Simulation summary

crystal, system, functional, remark, initial-state ΔBE(Zn 1s) vs. the Zn mean in the defect-free film [eV], initial-state chemical shift of the Zn 1s XPS binding energy from the same atom's defect-free value [eV]
non-crystalline Ga-Zn oxide of metal composition Ga:Zn = 1:5, "Zn atom (bonded to 4 O; 3.90 Å from the defect) at an O vacancy (charge 0; the missing O was bonded to 4 Zn; nearest metals Zn at 1.5 Å, Zn at 1.5 Å, Zn at 1.9 Å, Zn at 2.4 Å and Zn at 3.4 Å)", r2SCAN, not checked against measurements; a learned potential made the glass; with the core hole its sign may differ, 0.06, 0.02
amorphous InGaZnO_x (In/Ga/Zn molar ratio 5/1/6), "Zn atom (neighbours O at 1.95, 2.01, 2.08, 2.09 and 2.33 Å; nearest metal Zn at 2.83 Å; 3.82 Å from the defect) at interstitial H (charge +1; as a hydroxyl; nearest metals In at 2.6 Å, Zn at 2.7 Å, In at 2.8 Å, In at 2.8 Å and Ga at 2.9 Å)", r2SCAN, "not checked against measurements; a learned potential made the glass; without the cell's charged background, about 0.2 eV higher per unit of positive charge; with the core hole its sign may differ", 0.09, 0.30
non-crystalline In-Zn oxide of metal composition In:Zn = 1:1, "Zn atom (bonded to 5 O; 3.46 Å from the defect) at an O vacancy with one H 4.1 Å away (charge -1; as H on metal; the missing O was bonded to 2 In and 2 Zn; the metals nearest to the vacant site are Zn at 1.6 Å, In at 1.8 Å, In at 2.5 Å, In at 3.1 Å and Zn at 3.3 Å)", r2SCAN, "not checked against measurements; a learned potential made the glass; metals trap two of the electrons, and in HSE06 such forms are almost never as stable as charge +1; without the cell's charged background, about 0.2 eV higher per unit of positive charge; with the core hole its sign may differ", -0.38, 0.04
non-crystalline Ga-Zn oxide of metal composition Ga:Zn = 1:1, "Zn atom (bonded to 4 O; 3.82 Å from the defect) at an O vacancy holding one H (charge -1; as H on metal; the missing O was bonded to 2 Ga and 1 Zn; nearest metals Zn at 1.7 Å, Ga at 1.7 Å, Ga at 2.1 Å, Zn at 3.4 Å and Ga at 3.5 Å)", r2SCAN, "not checked against measurements; a learned potential made the glass; metals trap two of the electrons; without the cell's charged background, about 0.2 eV higher per unit of positive charge; with the core hole its sign may differ", 0.10, -0.30